adsorbed Sb monomer at a type-B step (triangular microfacet) on Pt(111) by transition-state theory on RPBE with PBEsol's prefactor (remark: the same calculation in r2SCAN+rVV10 missed its lab check on barriers) => rate constant k(25 °C) per path for terrace hops 2.8e+07 s⁻¹, rate constant k(100 °C) per path for terrace hops 2.8e+08 s⁻¹, rate constant k(250 °C) per path for terrace hops 3.7e+09 s⁻¹, rate constant k(400 °C) per path for terrace hops 1.6e+10 s⁻¹
one Mn adatom at the A step of Re(0001), the step with a square microfacet by transition-state theory on RPBE with r²SCAN+rVV10's prefactor (remark: the same calculation in r2SCAN+rVV10 missed its lab check on barriers; functionals disagree on its spin; only a scale, as the barrier is under 3 kT) => rate constant k(25 °C) per path for terrace hops 3.9e+11 s⁻¹, rate constant k(100 °C) per path for terrace hops 5.1e+11 s⁻¹, rate constant k(250 °C) per path for terrace hops 6.8e+11 s⁻¹, rate constant k(400 °C) per path for terrace hops 8e+11 s⁻¹